DFT results

We ran r²SCAN on the (111) facet of barium gadolinium oxide (BaGd2O4) (Fd-3m) (outermost layer a half layer of Gd, subsurface Ba) and found that its moment within spheres of topmost atoms (Gd) is 6.72 μB.
When the (100) surface of NaMnZr2F11 (C2/m) (ending in half a plane of F over F) is calculated with r2SCAN+U, the moment within spheres of topmost atoms (Mn) is 4.18 μB.
When a (210)-oriented copper manganese arsenide surface (Pnma) (outermost layer As, subsurface Mn) is calculated with r²SCAN, the moment within spheres of topmost atoms (Mn) is 4.12 μB.
When the (110) facet of manganese aluminum fluoride (MnAlF5) (Cmcm) (outermost layer 2 F, subsurface Al) is calculated with r2SCAN+U, the moment within spheres of topmost atoms (Mn) is 4.22 μB.
We ran r²SCAN on the (001) facet of magnesium cobalt iridium boride (Mg2CoIr5B2) (P4/mbm) (outermost layer a half layer of Mg2CoB2, subsurface 5 Ir) and found that its moment within spheres of topmost atoms (Co) is 2.17 μB.
We ran r²SCAN on a (10-11)-oriented D019 Fe3Ge surface (outermost layer 2 Fe, subsurface FeGe) and found that its moment within spheres of topmost atoms (Fe) is 2.91 μB.
When a (100)-oriented dipotassium tetrachlorocobaltate surface (P21/c) (outermost layer K, subsurface Cl) is calculated with r2SCAN+U+rVV10, the moment within spheres of topmost atoms (Co) is 2.58 μB.
When the (10-1) surface of RbMnF4·H2O (C2/c) (ending in H over HO) is calculated with r2SCAN+U, the moment within spheres of topmost atoms (Mn) is 3.25 μB.
When the (010) surface of MnSc2TeO8 (Cmmm) (ending in 2 O over MnSc2TeO4) is calculated with r2SCAN+U, the moment within spheres of topmost atoms (Mn) is 2.73 μB.
When the (001) facet of calcium manganese antimonide (CaMnSb2) (P4/nmm) (outermost layer a half layer of Sb, subsurface Ca) is calculated with r2SCAN+rVV10, the moment within spheres of topmost atoms (Mn) is 4.00 μB.
When the (001) facet of lanthanum silicide (La5Si3) (I4/mcm) (outermost layer a half layer of Si, subsurface 2 La) is calculated with r²SCAN, the moment within spheres of topmost atoms (La) is 0.00 μB.
We ran r2SCAN+U on the (100) surface of SrCo3(P2O7)2 (P21/c) (ending in O (out of PO) over half a plane of Sr, P (out of PO) and O) and found that its moment within spheres of topmost atoms (Co) is 2.56 μB.
When a (100)-oriented NdMnGeH surface (P4/nmm) (outermost layer NdMnGeH, subsurface NdMnGeH) is calculated with r²SCAN (remark: 4f moments left out), the moment within spheres of topmost atoms (Mn) is 3.93 μB.
When a (100)-oriented PdCrSbO6 surface (P42nm) (outermost layer 3 O, subsurface PdCrSb) is calculated with r2SCAN+U, the moment within spheres of topmost atoms (Cr) is 1.61 μB.
When the (10-11) facet of Ni2Pt7 intermetallic (P-31m) (outermost layer NiPt2, subsurface 3 Pt) is calculated with r²SCAN, the moment within spheres of topmost atoms (Ni) is 1.25 μB.
When the (100) facet of Cr3Ga intermetallic (Pm-3n) (outermost layer a half layer of Cr, subsurface Cr2Ga) is calculated with r²SCAN, the moment within spheres of topmost atoms (Cr) is 3.52 μB.